{"compound": "dissociation of adsorbed Ru(CH2CHCHCH2) into Ru* and CH2CHCHCH2* on Ru(0001)", "method": "r²SCAN+rVV10//rev-vdW-DF2", "remark": "this method puts whole depositions too far uphill", "reaction energy (each species adsorbed separately) [eV]": -0.18}
{"compound": "amorphous SiO2 surface with an OH density of 4.1 nm⁻²", "system": "reaction [C4H10O3P]* + Ru(PhEt)(Et-chd) → [C4H10O3P]Ru(PhEt)* + Et-chd (Ru(PhEt)(Et-chd) = (1-ethyl-1,4-cyclohexadiene)(ethylbenzene)ruthenium) at a full inhibitor layer of butylphosphonic acid (bound by BuPO3H2 + OH* → PC4H10O3* + H2O; 3.4 per nm²), 1.45 nm² cell", "method": "optB88-vdW//r²SCAN+rVV10", "remark": "not checked against measurements; one patch of a glass that a learned potential made; the slab has a lower form", "reaction energy (from the separated reactants to the separated products) [eV]": 2.47}
{"compound": "fragmentation of an adsorbed star-shaped C4 cluster into adsorbed CCC and a carbon adatom on molybdenum (110)", "system": "star-C4: three bare carbon atoms around a fourth", "method": "optB88-vdW//rev-vdW-DF2", "remark": "not checked against measurements", "reaction energy (each species adsorbed separately) [eV]": -1.57}
{"compound": "the reaction Rh(cyclo[CH2CH2CHCHCH2CHCHCH])(Cp)* → Rh(Cp)* + cyclo[CH2CH2CHCHCH2CHCHCH]* on Rh(211)", "method": "rev-vdW-DF2", "remark": "this method puts whole depositions too far uphill", "reaction energy (each species adsorbed separately) [eV]": -0.74}